## (11-20)-oriented rhombohedral InAsF$_6$ surface [#148], 11.4 Å slab
PBEsol results
calculated E$_g$ (direct): 3.585 eV